DFT results

## Y3PtAu2In3 (space group P-62m), (10-10) face, thickness t = 19.9 Å
vdW-DF3-opt1 results
remark: doubtful
density of states N(E) averaged over approximately E_F ± 0.2 eV: 0.663 states/eV per atom

## Au5Cu (space group P-62m), (10-10) surface, 12.7 Å film
HSE06 hybrid DFT results
remark: doubtful
electron work function: 4.84 eV